| crystal | space group | case | method | remark | result |
|---|---|---|---|---|---|
| NaSrTiBiO6 | F-43m | - | GGA-PBEsol | - | energy of formation -2.16 eV per atom |
| rhombohedral Pd2Co3Ni2 | R3m | - | GGA-PBEsol | - | lattice constant a 2.572 Å; lattice constant c 43.32 Å; density 10.17 g/cm³; mean distance to the nearest neighbour 2.473 Å; shortest distance from Co to its first shell of neighbours 2.414 Å; longest distance from Co to its first shell of neighbours 2.626 Å |
| orthorhombic Co7Pt | Fmm2 | - | PET-OMat-S (machine-learned potential) | - | volume 11.5 Å³ per atom |
| orthorhombic Sc4TiSe3 | Cmmm | - | PET-OMat-S (machine-learned potential) | not the ground state | shear modulus (Hill average) 25.05 GPa; Young's modulus (Hill average) 67.29 GPa; Poisson's ratio (Hill average) 0.343; longitudinal speed of sound in a polycrystal 4.823 km/s; transverse speed of sound in a polycrystal 2.356 km/s; elastic Debye temperature 283.9 K |
| LaRu2CP | Cmcm | - | SevenNet-0 (machine-learned potential) | - | bulk modulus 169 GPa |
| Sc4O | Cmce | - | LDA | - | density of states within about 0.2 eV of the Fermi level 1.671 states/eV per atom |
| rhombohedral BaCdZn2 | R3m | - | PET-MAD-S 1.6 (machine-learned potential) | - | elastic constant C44 11.60 GPa; Poisson's ratio (Hill average) 0.304; longitudinal speed of sound in a polycrystal 3.254 km/s; transverse speed of sound in a polycrystal 1.726 km/s; elastic Debye temperature 191.2 K |
| tetragonal CoAl8 | I4/mmm | - | PET-OMat-S (machine-learned potential) | doubtful: the cell is unstable against strain in DFT | shear modulus (Hill average) 21.66 GPa; Young's modulus (Hill average) 60.35 GPa; elastic constant C11 117.2 GPa; elastic constant C12 96.17 GPa; elastic constant C13 69.75 GPa; elastic constant C33 142.3 GPa |
| trigonal Rh2Al2Sn | P-3m1 | - | r2SCAN+SOC | - | density of states within about 0.2 eV of the Fermi level 0.409 states/eV per atom |
| orthorhombic Sn2CdS3 | Cmmm | ordered, space group Cmmm | HSE | - | density of states within about 0.4 eV of the Fermi level 0.084 states/eV per atom |
| orthorhombic Cu3InSe6 | Cmmm | - | HSE | doubtful: it includes the strain energy of another functional's geometry | energy of formation -0.04 eV per atom |
| trigonal CsK2I3 | P-3m1 | - | CAM-B3LYP | - | calculated smallest direct gap 7.480 eV |
| tetragonal MnNi3Cu3 | I4mm | - | MACE-MPA-0 (machine-learned potential) | - | shear modulus (Hill average) 64.64 GPa; Young's modulus (Hill average) 170.0 GPa; elastic constant C11 247.7 GPa; elastic constant C12 55.47 GPa; elastic constant C13 140.6 GPa; elastic constant C33 229.2 GPa |
| cubic NbAgCu4 | F-43m | - | PBEsol+DMFT | - | largest lasting moment of a d shell in the paramagnet 0.250 μB; largest instantaneous moment of a d shell 1.855 μB; mass enhancement of the quasiparticles 1.125 |
| tetragonal ZrIr2Au | P4/mmm | - | OFR2 | - | energy of formation -0.60 eV per atom |
| trigonal Cd2Hg4S3Se3 | P3m1 | - | WC | - | calculated band gap 0.00 eV |